First-principles data

Li3Nb4O12 (No. 1) by r²SCAN -> K/G 1.63, longitudinal speed of sound 6.25 km/s, S-wave velocity VS 3.63 km/s, vm 4.03 km/s, characteristic Debye temperature Θ 534 K, theoretical minimum κL 1.5 W/m-K
Ba5Pd2Ga (No. 140) by r²SCAN (remark: metallic, and in good metals electrons carry most of the heat) -> K/G 2.48, longitudinal speed of sound 2.56 km/s, S-wave velocity VS 1.31 km/s, vm 1.47 km/s, characteristic Debye temperature Θ 131 K, theoretical minimum κL 0.26 W/m-K